DFT results

compound & symmetry & case & theory & remark & result \\
\hline
Al3Pt2 & P-3m1 & - & HSE12 & - & volume 15.9 Å³ per atom \\
orthorhombic PtSnO$_{4}$ (1 0 0) surface & No. 65 & 13.1 Å film & DFT (r2SCAN) & - & electron affinity 6.89 eV \\
PbBiO2Cl & Cmcm & (110) surface, 10.2 Å film & DFT (r2SCAN) & - & ionization energy 5.53 eV \\
InAl2NAs2 & I-4m2 & neutral As vacancy, 30-atom cell, from the pure elements & DFT (PBEsol) & - & formation energy 1.05 eV \\
monoclinic Sn$_{4}$AgAuNi$_{2}$ (0 1 0) surface & No. 12 & 4.1 Å film & DFT (LDA) & doubtful: it includes the strain energy of another functional's geometry & surface energy 1.17 J/m² \\
rhombohedral Al$_{4}$AuSrGe$_{2}$ & No. 166 & neutral missing strontium atom (v$_\text{Sr}$), 32-atom cell, from the pure elements & DFT (r2SCAN) & - & formation energy 3.48 eV \\
rhombohedral In$_{2}$Zn$_{2}$S$_{5}$ & No. 160 & gallium atom occupying a zinc lattice site (Ga$_\text{Zn}$) (site 1 of 2), 1 in 8 & HSE06+D3(BJ) & doubtful & net spin moment of the cell 0.000 μB; largest spin moment on one atom 0.000 μB \\
orthorhombic Cu$_{2}$AgAu (1 1 0) surface & No. 47 & 8.8 Å film & hybrid DFT (HSE06) & - & computed band gap 0.00 eV \\
BeAg2SnS4 & I-4 & (100) surface, 11.3 Å film & DFT (r2SCAN) & - & ionization energy 5.68 eV \\
trigonal PtSnTiSe$_{6}$ & No. 149 & 2D slab, 1 layer & DFT (LDA) & doubtful: it includes the strain energy of another functional's geometry & formation energy -0.49 eV per atom \\
tetragonal Pd$_{2}$Co (0 0 1) surface & No. 139 & 22.2 Å film & hybrid DFT (HSE06) & - & work function 4.73 eV \\
monoclinic Pt$_{6}$Nb$_{2}$TaW$_{3}$ & No. 12 & - & DFT (r2SCAN) & - & density 18.38 g/cm³; mean distance to the nearest neighbour 2.759 Å; lattice constant a 7.820 Å; lattice constant b 8.229 Å; lattice constant c 6.183 Å; β of the conventional cell 108.5 ° \\
tetragonal InPd$_{5}$Ge & No. 123 & neutral missing germanium atom (v$_\text{Ge}$), 28-atom cell & HSEsol & - & density of states within about 0.4 eV of the Fermi level 0.315 states/eV per atom \\
orthorhombic AlNi$_{2}$Pt$_{3}$ (0 1 0) surface & No. 65 & 11.6 Å film & DFT (PBEsol) & - & magnetic moment 0.23 μB per atom \\
orthorhombic CoV$_{5}$ (0 1 0) surface & No. 65 & 6.1 Å film & PET-OMat-S (machine-learned potential) & - & surface energy 2.92 J/m² \\
tetragonal VLi$_{2}$F$_{6}$ & No. 136 & zinc atom occupying a lithium lattice site (Zn$_\text{Li}$), 1 in 8 & PBE0 & doubtful & computed widest gap near the Fermi level 1.297 eV \\
CaNb6Sn6 & P6/mmm & Bi substituting for Sn (site 2 of 3), 1 in 18 & rev-vdW-DF2 & doubtful: it includes the strain energy of another functional's geometry & substitution energy 0.35 eV \\
SnGeSiO6 & P312 & (11-20) surface, 9.6 Å film & r2SCAN-L & - & ionization energy 7.74 eV \\
monoclinic Ga$_{8}$N$_{7}$P & No. 8 & neutral missing nitrogen atom (v$_\text{N}$) (site 4 of 5), 32-atom cell & hybrid DFT (HSE06) & - & computed widest gap near the Fermi level 1.254 eV; computed gap between filled and empty levels 0.000 eV \\
CaTiF6 & C2/m & (100) surface, 8.2 Å film & hybrid DFT (HSE06) & - & surface energy 0.26 J/m² \\
trigonal SrSbAsO$_{6}$ & No. 149 & - & DFT (r2SCAN) & - & lattice constant a 5.089 Å; lattice constant c 5.419 Å \\
tetragonal IrUSi$_{3}$ & No. 107 & neutral silicon on the iridium site (Si$_\text{Ir}$), 25-atom cell & optB86b-vdW & - & density of states within about 0.4 eV of the Fermi level 1.304 states/eV per atom; spin polarisation near the Fermi level 52.37 %; net spin moment of the cell 9.537 μB; largest spin moment on one atom 1.896 μB \\
rhombohedral Fe$_{6}$ScGe$_{4}$ (0001) surface & No. 166 & 13.1 Å film & vdW-DF2 & not the ground state & density of states within about 0.2 eV of the Fermi level 1.014 states/eV per atom; spin polarisation near the Fermi level -24.40 %; largest spin moment on one atom 2.080 μB \\
Ti4Ir3 & P-1 & - & HISS & - & computed band gap 0.00 eV \\
rhombohedral MoY$_{6}$O$_{12}$ & No. 148 & - & vdW-DF-cx & doubtful: it includes the strain energy of another functional's geometry & formation energy -3.63 eV per atom \\
Er4Co4BC3 & Fmmm & - & hybrid DFT (HSE06) & - & density of states within about 0.4 eV of the Fermi level 0.224 states/eV per atom; spin polarisation near the Fermi level 24.77 %; largest spin moment on one atom 2.963 μB \\
monoclinic Sn$_{5}$SrTe$_{6}$ (0 1 0) surface & No. 12 & 20.2 Å film & DFT (PBEsol) & - & surface energy 0.39 J/m² \\
monoclinic Pt$_{6}$Te$_{7}$I & No. 6 & middle pair & DFT (r2SCAN) & - & shortest distance between the two I atoms 4.002 Å \\
hexagonal CrMoW$_{2}$N$_{4}$ (11-20) surface & No. 187 & 4.2 Å film & DFT (PBEsol) & - & surface energy 2.61 J/m² \\
tetragonal Cu$_{2}$AgPSe$_{4}$ & No. 121 & - & hybrid DFT (HSE06) & - & computed widest gap near the Fermi level 1.289 eV; computed gap between filled and empty levels 1.289 eV \\
monoclinic PdFe$_{3}$Mn$_{2}$ & No. 12 & - & MACE-MPA-0 (machine-learned potential) & - & lowest optical phonon at the zone centre (negative if imaginary) 116.1 cm⁻¹ \\
tetragonal Cu$_{2}$BaP$_{2}$ (1 0 1) surface & No. 139 & 11.3 Å film & DFT (PBEsol) & - & density of states within about 0.2 eV of the Fermi level 0.532 states/eV per atom \\